RbNpO₂(CO₃) (space group Pmn2₁) | r2SCAN | calculated band gap 1.72 eV